[r2SCAN+rVV10] one Y atom on free-standing monolayer 1H-MoS2 with three empty S columns about one ring, where it lands, in a periodic sheet of 75 atoms: energy of the highest occupied state referenced to the atom-side vacuum level = -5.27 eV, lowest unoccupied molecular orbital (LUMO) energy with respect to the vacuum on the atom's side of the sheet = -4.81 eV
[LAK ΔSCF on r2SCAN geometries] amorphous Ga-Zn-O with Ga:Zn = 1:5, Ga atom (neighbours O at 1.82, 1.83, 1.85 and 1.94 Å; nearest metal Zn at 2.99 Å; 3.6 Å from the defect) at interstitial H (charge +1; as a hydroxyl; nearest metals Zn at 2.6 Å, Zn at 2.7 Å, Zn at 2.8 Å, Zn at 3.0 Å and Zn at 3.0 Å) (remark: not checked against measurements; a learned potential made the glass; includes a lasting rearrangement of the glass; without the cell's charged background, about 0.2 eV higher per unit of positive charge): core-electron binding energy shift ΔCEBE of Ga 2p from the Ga mean in the defect-free film = -0.19 eV
[r2SCAN+rVV10] Mo/Ag(2 ML)/Ru(0001) (single adatom, pseudomorphic film) (remark: a lower site may have been missed; the added element's arrangement is assumed): shortest distance to an Ag atom at the transition state of the lowest-barrier hop = 2.76 Å, adatom height at the transition state of the easiest hop, relative to the clean surface's outermost atom = 2.25 Å, atoms-in-molecules (AIM) charge at the saddle point of the minimum-barrier hop = 0.43 e, Hirshfeld spin moment (absolute value) of the diffusing adatom at the top of the lowest hopping barrier = 4.52 μB
[r2SCAN ΔSCF on r2SCAN+rVV10 geometries] NiAl(110) (clean surface), Cl atom (bonded to Si; one of 2 alike) of intact adsorbed SiH2Cl2, surface concentration Γ = 1.08 nm⁻² (remark: not checked against measurements; partly dissociated, with a bond stretched by over 18%): Cl 2p3/2 binding energy shift relative to Cl bonded to Si in gas-phase SiH2Cl2 (work function of the adsorbate-free surface added) = -2.44 eV, initial-state component of the Cl 2p3/2 binding energy shift with respect to Cl bound to Si in gaseous SiH2Cl2, vacuum-referenced by adding the adsorbate-free surface's work function = 0.12 eV, final-state relaxation contribution to the Cl 2p3/2 chemical shift from chlorine bonded to silicon in the free SiH2Cl2 molecule, vacuum-referenced by adding the adsorbate-free surface's work function = -2.56 eV
[DFT (r2SCAN)] CuAu-I ordered GaInAs2 [P-4m2, no. 115], vacancy–H complex (Vac_{In}–H_{i}), atomically ordered alloy, global-minimum geometry for each charge state q (remark: not checked against measurements): V_rel (q = -1, EF = VBM) = -18.8 Å³, relaxation volume ΔV_rel of the -1 charge state, Fermi energy at the conduction band edge = -34.2 Å³, change in formation energy per unit tensile biaxial strain in the (001) plane for charge state -1 with the Fermi level at the valence band maximum = 180 meV/%, min. dE_f/dε over orientations (uniaxial stress ∥ [100], tetragonal cell, tensile ε > 0, q = -1, EF = E_VBM) = 59 meV/%, upper limit over orientations of the formation energy vs. tensile strain slope, [100] uniaxial stress in the tetragonal setting, charge -1, Fermi energy at the valence band edge = 118 meV/%
[r2SCAN+rVV10] La-doped rutile TiO2 with 2 La replacing Ti and 1 O vacancy per 8 formula units, most energetically favorable configuration examined, (110) film epitaxially constrained to the SnO2 lattice, symmetry P1 (remark: not checked against measurements; the rutile cell is probably only metastable; the rutile cell is partly reconstructed; for one orientation of the dopants): average Ti bond length = 1.871 Å, shortest Ti bond length = 1.721 Å, effective coordination number of Ti = 4.6, largest titanium shift from the ideal position = 0.85 Å, average La bond length = 2.434 Å, shortest La bond length = 2.299 Å
[transition-state theory on r2SCAN+rVV10] organosilicate glass (SiCOH) with CH3/Si = 1/3 (Si30C10O55H30 model), one CO molecule, at the bottleneck in one periodic cell, closest contact 2.41 Å between O of the gas and H of the glass, opening centred 1.69 Å from the nearest atom of the undisturbed structure (remark: not checked against measurements; the glass is a bond-switching model; uncertain by an order of magnitude or more; a real film may be far more permeable): common logarithm of that cell's permeation coefficient in mol/(m s Pa) for a dilute gas at 25 °C = -21.9, common logarithm of that cell's permeation coefficient in mol/(m s Pa) for a dilute gas at 200 °C = -19.3, common logarithm of that cell's permeation coefficient in mol/(m s Pa) for a dilute gas at 400 °C = -17.9
[r2SCAN-D4//ωB97X-D3(BJ)] gas-phase reaction Al(CH3CH(CH3)O)(CH3)2 + SiH(OSiH3)3 → Al(Si(OSiH3)3)(CH3)2 + CH3CH(CH3)OH, second reactant: a molecular model of a hydride; surface modeled: silica (remark: not checked against measurements; another of the model's groups binds in the highest saddle, which may lie too low): relative enthalpy ΔH of the singlet TS in step 1 of 2 at 298 K (separated reactants as zero) = 62.7 kJ/mol
[PBEsol on rescaled r2SCAN geometries] cubic TiC [Fm-3m, no. 225], H interstitial defect (H_{i}), P_H2 = 1 bar, solid solution only, compounds not considered (remark: not checked against measurements): log₁₀ solubility of H (H/host atomic ratio) at 100 °C = -15.6, log₁₀ solubility of H (H/host atomic ratio) at 400 °C = -10.0, log₁₀ solubility of H (H/host atomic ratio) at 800 °C = -7.5
[RPA@PBEsol//r2SCAN+rVV10] hydroxylated monoclinic HfO2(-111) (2.3 terminal + 2.3 bridging OH nm⁻²) after adsorbing 1.5 HF nm⁻², reaction HF(g) → HF(surface, split or whole), lateral cell area of 1.31 nm² (remark: not checked against measurements): cumulative average reaction energy up to this coverage, starting from zero = -1.70 eV
[ωB97M-V//ωB97X-D3(BJ)] gaseous WCl5, name: tungsten pentachloride (remark: not checked against measurements): IE_v = 8.97 eV, adiabatic ionization potential = 8.82 eV, vertical first electron affinity = 3.30 eV, EA_adiab = 3.58 eV, vertical electron detachment energy of the anion = 3.80 eV
[DFT (r2SCAN)] amorphous Ga-Zn-O with Ga:Zn = 1:2, O atom (neighbours Zn at 1.90 Å (which has 4 O), Zn at 1.92 Å (4 O), Zn at 1.95 Å (3 O), Zn at 2.07 Å (4 O); 3.65 Å from the defect) at an O vacancy holding one H (charge 0; as H on metal; the missing O was bonded to 1 Ga and 3 Zn; nearest metals Ga at 1.8 Å, Zn at 2.1 Å, Zn at 2.2 Å, Zn at 3.0 Å and Ga at 3.3 Å) (remark: a learned potential made the glass; this form is never the stable one in HSE06): s-projected atomic spin population (PAW sphere) = 0.004 electrons, p-orbital spin population in the atom's PAW sphere = 0.041 electrons